We ran optB88-vdW on V_Zr[0] in AgIrZrSc (No. 216) (32-atom cell) and found that its near-Fermi-level density of states (DOS, window half-width ≈ 0.4 eV) is 0.782 states/eV per atom.

We ran DFT (r2SCAN) on a neutral Ba vacancy in BaPd4B (Pnma) (24-atom cell) and found that its mean outward relaxation of the nearest neighbours around the defect is -0.037 Å and its largest atomic shift in the host crystal is 0.261 Å.

When In_Cu[0] in InCu4Sb (No. 216) (24-atom cell, from the pure elements) is calculated with DFT (PBEsol) (remark: doubtful), the defect formation enthalpy ΔHf is 0.28 eV.

We ran r2SCAN+rVV10 on the (110) face of Ni2PdFe2Mn (No. 123) (3.7 Å film) and found that its magnetic moment is 2.10 μ_B/atom.

When a (100)-oriented film of Ca4Sr8Ba (about 7 Å thick (on the ordered crystal's own axes), with Na for the outermost Ca) is calculated with DFT (r2SCAN) (remark: doubtful), the near-Fermi-level density of states (DOS, window half-width ≈ 0.2 eV) is 1.059 states/eV per atom.

We ran DFT (r2SCAN) on the (001) face of NbZr3N3 (No. 63) (6.9 Å film) and found that its surface energy γ is 1.70 J/m2.

When Ir_Au in A15 AuTa3 (1 in 8) is calculated with r2SCAN+SOC, the near-Fermi-level density of states (DOS, window half-width ≈ 0.4 eV) is 0.964 states/eV per atom.

When Fe_Nb[0] in Fe9Nb2Zr (No. 166) (36-atom cell, from the pure elements) is calculated with MACE-MPA-0 (machine-learned potential), the defect formation enthalpy ΔHf is 1.04 eV.

When Au4CoFe (No. 6) is calculated with EAM (force field) (remark: doubtful: it relaxed to a cell whose proportions differ from the given one's by over 8%), the cell volume per atom is 15.0 Å³/atom.

When SnNiNb (No. 216) is calculated with DFT (PBEsol) (remark: without LO-TO splitting), the maximum zone-center phonon frequency (no LO-TO splitting) is 224 cm⁻¹.

When the (001) surface of CrBr2 (P42/mnm) (3.7 Å film) is calculated with PBEsol+U, the highest spin magnetic moment among all atomic sites is 3.751 μB.

We ran hybrid DFT (HSE06) on Sn_Sc (site 2 of 4) in ordered Sc0.5In0.25Al0.25N (No. 25) (25% Sn) and found that its calculated largest energy gap near the Fermi level is 1.691 eV and its calculated energy of the lowest unoccupied state relative to the highest occupied state is 0.000 eV.

When the (001) surface of YScPd (Pnma) (4.2 Å film) is calculated with WC, the near-Fermi-level density of states (DOS, window half-width ≈ 0.2 eV) is 0.735 states/eV per atom.

When the (110) surface of WCrB2 (I41md) (4.3 Å film) is calculated with hybrid DFT (HSE06), the calculated Eg is 0.00 eV.

We ran DFT (r2SCAN) on Ta_Hf in Al4ZnNi2Hf (No. 139) (1 in 4) and found that its unit-cell parameter a is 3.959 Å, its lattice parameter c is 14.31 Å, its doped-site bond distance d_avg, averaged over the 12 nearest neighbours is 2.825 Å and its change in cell volume per atom is -1.293 %.

When B2 RuTi (No. 221) is calculated with PBEsol+DMFT, the largest long-lived d-shell local moment in the paramagnetic state is 0.052 μB and the largest instantaneous d-shell magnetic moment is 1.556 μB.

We ran DFT (r2SCAN) on V_Nb[0] in Al4Ni2Ru3Nb (No. 38) (40-atom cell) and found that its mean outward relaxation of the nearest neighbours around the defect is -0.016 Å and its largest atomic shift in the host crystal is 0.075 Å.

When the (100) surface of CoGa2 (I4/mmm) (5.9 Å film) is calculated with hybrid DFT (HSE06), the work function Φ is 4.51 eV.

When Se_Cl in PrTeCl (No. 129) (12.5% Se) is calculated with hybrid DFT (HSE06) (remark: doubtful: the k-mesh, or the interpolation on it, may be too coarse), the net spin magnetization integrated over the cell is 16.25 μB.

We ran PBEsol+DMFT on MnFeNi6 (P4/mmm) and found that its largest long-lived d-shell local moment in the paramagnetic state is 3.383 μB and its largest instantaneous d-shell magnetic moment is 3.576 μB.

When Er substituting for Cd in CdSe (Fm-3m) (1 in 16) is calculated with hybrid DFT (HSE06), the net spin magnetization integrated over the cell is 2.75 μB and the highest spin magnetic moment among all atomic sites is 2.708 μB.

We ran BEEF-vdW on a (010)-oriented film of ZnMg2Si (about 8 Å thick (on the ordered crystal's own axes), with Al for the outermost Mg) and found that its work function Φ is 4.33 eV.

We ran SevenNet-0 (machine-learned potential) on the (001) face of PbSr2 (No. 62) (10.1 Å film) and found that its surface energy γ is 0.40 J/m2.

We ran HISS on the (311) face of WTa (No. 227) (7.7 Å film) (remark: doubtful: it includes the strain energy of another functional's geometry) and found that its surface energy γ is 3.85 J/m2.

When Hf3Nb2Mo3C4 (P3m1) is calculated with hybrid DFT (HSE06), the near-Fermi-level density of states (DOS, window half-width ≈ 0.4 eV) is 0.535 states/eV per atom.

We ran DFT (r2SCAN) on Pb substituting for Ag in Ag2HgSnS2Te2 (Fmm2) (1 in 8) and found that its ΔE_sub is 0.30 eV.

When Pb substituting for Al (site 3 of 3) in Ga4Al3P4As3 (R3m) (1 in 9) is calculated with DFT (r2SCAN), the unit-cell parameter a is 3.945 Å, the lattice parameter c is 68.01 Å, the doped-site bond distance d_avg, averaged over the 4 nearest neighbours is 2.733 Å and the change in cell volume per atom is 2.047 %.

When Ag2Cu5Al5 (P3m1) is calculated with mTASK, the near-Fermi-level density of states (DOS, window half-width ≈ 0.4 eV) is 0.270 states/eV per atom.

When Ir_Si in 2H-SiC (No. 186) (2.78% Ir) is calculated with optB88-vdW (remark: doubtful), the calculated largest energy gap near the Fermi level is 0.920 eV. As measured, undoped SiC (2H, P63mc) has a band gap of 3.2 eV.

We ran hybrid DFT (HSE06) on the (11-20) face of Sc4ZnC2Bi (No. 187) (8.4 Å film) (remark: doubtful: it includes the strain energy of another functional's geometry) and found that its surface energy γ is 1.30 J/m2.

When Vac_V[0] (site 3 of 4) in AlV15 (No. 221) (32-atom cell) is calculated with DFT (PBEsol), the near-Fermi-level density of states (DOS, window half-width ≈ 0.4 eV) is 1.386 states/eV per atom.

When picotpaulite (TlFe2S3) is calculated with TASK, the near-Fermi-level density of states (DOS, window half-width ≈ 0.4 eV) is 0.559 states/eV per atom.